1. gallium aluminum nitride (Ga2Al5N7) [C2/m], (100)-oriented surface, d_slab = 9.1 Å: SCAN+rVV10 (remark: doubtful: the cells may differ in a second way, such as a distortion that only some of them made, so their differences needn't come from the stated change) conduction band minimum below the vacuum level 2.8 eV
2. calcium chromium nickel phosphide (CaCrNiP2) [F222]: r2SCAN average volume per atom 16 Å3/atom
3. titanium tungsten carbide (Ti4W4C5) [R3m], Hf_{Ti} defect (3-fold site), 1 of 8 replaced: SCAN+rVV10 (remark: doubtful: it includes the strain energy of another functional's geometry) substitutional energy 0.2 eV
4. Fr2Zn2Te3 [C2/m], (010) surface, 6.7 Å film: HSE12s (remark: doubtful: the cell's symmetry or starting geometry may have kept it from a lower structure) calculated direct band gap 2.133 eV
5. calcium ruthenium copper silicide (CaRuCuSi2), film with its surfaces parallel to the (100) planes, thickness ≈ 8 Å, Mg substituted for the outermost Ca: HSE12s average DOS within approximately ±0.2 eV of the Fermi level 0.476 states/eV per atom
6. SnTe3 [P4/mmm], (110) surface, 9.4 Å film: PBEsol average DOS within approximately ±0.2 eV of the Fermi level 0.422 states/eV per atom
7. Ti3Ir intermetallic [Fm-3m], (110)-oriented surface, d_slab = 4.4 Å: PBEsol E_surf 2.2 J m⁻²
8. Cd2Hg2SSe3 [Amm2]: MACE-MPA-0 (machine-learned potential) average volume per atom 30 Å3/atom
9. In4Ga3P6As [Cm], neutral V_{In} defect (site 2 of 4), simulation box of 42 atoms: HSE06 calculated energy gap between occupied and unoccupied states 0.000 eV
10. TaPd8 intermetallic [I4/mmm], (100)-oriented surface, d_slab = 8.2 Å: PET-MAD-S 1.6 (machine-learned potential) E_surf 1.9 J m⁻²
11. LaCoIn5 [P4/mmm], Pd substituting for Co, 1 in 4: PBEsol average DOS within approximately ±0.4 eV of the Fermi level 0.471 states/eV per atom
12. rubidium tin chloride (RbSn2Cl5) [Fmmm], Sb_{Sn} defect, 1 of 8 replaced: PBEsol substitutional energy 1.9 eV
13. Y3AuZn2 intermetallic [P-3m1], (10-10)-oriented surface, d_slab = 13.0 Å: HSE12 vacuum work function 3.4 eV
14. cadmium tin iodide (CdSn2I6) [C2/m], ultrathin sheet, 2 ML: TASK conduction band minimum below the vacuum level 3.2 eV
15. Ga5AlAs2Sb4 [Pmm2], Bi_{Sb} defect (site 4 of 4), 1 of 8 replaced: r2SCAN substitutional energy 0.6 eV
16. SnPtS2Se2 [C2/m]: HSE06+D3 calculated direct band gap 1.885 eV, median optical transition energy 4.769 eV
17. praseodymium oxide (PrO) [Fm-3m], La_{Pr} defect, 1 of 16 replaced: HSE12 M_tot per cell 32.45 μ_B, largest atomic spin magnetic moment 2.195 μ_B
18. SrMg2Rh2 [P4/mbm], (100) surface, 7.8 Å film: rMGGAC vacuum work function 3.7 eV
19. Sn6AsTe3S2 [C2/m]: HSE06 average DOS within approximately ±0.4 eV of the Fermi level 0.275 states/eV per atom
20. nickel silicide (NiSi) [Pmmn], Zn_{Si} defect, 1 of 16 replaced: r2SCAN+SOC average DOS within approximately ±0.4 eV of the Fermi level 0.216 states/eV per atom
21. ZrTaCo3Ni intermetallic [R3m]: r2SCAN (remark: doubtful: the average over energy may be far from the value at the Fermi level itself, and can even change the other way) average DOS within approximately ±0.4 eV of the Fermi level 1.077 states/eV per atom
22. Ca2MgAg3 intermetallic [P-3m1], (10-10)-oriented surface, d_slab = 13.0 Å: BEEF-vdW vacuum work function 3.5 eV
23. Nb4VIr5 intermetallic [P4/mmm]: PBEsol (remark: without LO-TO splitting) highest Γ-point phonon frequency 276 cm^-1
24. Pd3NiSi4 [Pm]: HSE06 average DOS within approximately ±0.4 eV of the Fermi level 0.228 states/eV per atom
25. Ta2Pd [P4/nmm]: PET-MAD-S 1.6 (machine-learned potential) average volume per atom 17 Å3/atom
26. hexagonal TaB2, (11-20)-oriented surface, d_slab = 4.6 Å: PBEsol calculated energy band gap 0.0 eV [measured: bulk TaB2 (P6/mmm): band gap 0 eV (metallic, no gap)]
27. Fe4Pt3Pd2 [C2/m], (100) surface, 8.0 Å film: HSE12s vacuum work function 4.4 eV
28. TlHfSe2Cl [P21/m], (001)-oriented surface, d_slab = 8.5 Å: HSE06 calculated direct band gap 1.993 eV
29. lanthanum yttrium arsenide (LaY5As6) [C2/m], neutral He_{i} defect, simulation box of 36 atoms: r2SCAN+SOC average DOS within approximately ±0.4 eV of the Fermi level 0.073 states/eV per atom
30. Ag3PS4 [Pmn21], Cr_{P} defect, 1 of 4 replaced: BEEF-vdW M_tot per cell 0.999 μ_B, largest atomic spin magnetic moment 1.170 μ_B
31. YPd3Au4 intermetallic [Immm], (010)-oriented surface, d_slab = 10.3 Å: r2SCAN vacuum work function 4.4 eV
32. Zr3RhCo2Ga3 intermetallic [P-62m], (10-10)-oriented surface, d_slab = 18.0 Å: HSEsol calculated energy band gap 0.0 eV